The reaction Ru(dmpd)2 → Ru(dmpd)* + dmpd* (Ru(dmpd)2 = bis(2,4-dimethylpentadienyl)ruthenium) at a full inhibitor layer of butanethiol (bound by BuSH → C4H9S* + ½ H2; 6.1 per nm²), less one molecule per cell, on clean copper (111) surface (surface cell area 1.48 nm², p = 10 Pa) was studied in transition-state theory on rev-vdW-DF2//r2SCAN+rVV10 (remark: not checked against measurements; a surface atom is drawn up, over an unknown barrier; from a constrained structure, not a true saddle; its electronic state is in doubt; with estimated vibrations), where its log10(k/s⁻¹) from the adsorbed state at 250 °C equals -33.1. The reaction Ru(cymene)(chd) → Ru(chd)* + cymene* (Ru(cymene)(chd) = (1,3-cyclohexadiene)(p-cymene)ruthenium) at a full inhibitor layer of acetylacetone (enol) (bound by Hacac → C5H7O2* + ½ H2; 3.4 per nm²), less one molecule per cell, on TiN (100), bare (surface cell area 1.78 nm², p = 10 Pa) was studied in transition-state theory on rev-vdW-DF2//r2SCAN+rVV10 (remark: not checked against measurements; from a constrained structure, not a true saddle; its electronic state is in doubt; with estimated vibrations), where its log10(k/s⁻¹) from the adsorbed state at 250 °C equals -39.0. Within transition-state theory on HSE06-D3(BJ)//r2SCAN+rVV10, the reaction [C6H5O3P]H* + Ru(EtCp)2 → [C6H5O3P]Ru(EtCp)* + EtCpH (Ru(EtCp)2 = bis(ethylcyclopentadienyl)ruthenium) at a full inhibitor layer of phenylphosphonic acid (bound by PhPO3H2 + OH* → PC6H6O3* + H2O; 3.4 per nm²), less one molecule per cell, on amorphous SiO2 with 4.1 OH per nm² (1.45 nm² cell, gas at 10 Pa) (remark: not checked against measurements; an unconfirmed saddle; one patch of a glass that a learned potential made; the slab has a lower form; with estimated vibrations) is found to have a log10(k/s⁻¹) from the adsorbed state at 250 °C of -16.0. Within transition-state theory on optB88-vdW//r2SCAN+rVV10, the reaction C2H5S* + H2 → EtSH + H* at a full inhibitor layer of ethanethiol (bound by EtSH → C2H5S* + ½ H2; 6.1 per nm²) on clean tungsten (110) surface (surface cell area 1.48 nm², p = 10 Pa) (remark: r2SCAN+rVV10 missed its lab check on layers' densities and losses; a higher saddle may lie on the way; an unconfirmed saddle; the saddle covers only an earlier part of the step) is found to have a log10(k/s⁻¹) from the adsorbed state at 250 °C of 1.1 and a log10 of the fraction of impinging molecules that react at 250 °C of -13.6.